According to DFT-r2SCAN, W9Tl2Si16 [P1] (far pair) has a closest separation of the Tl atom pair of 4.247 Å.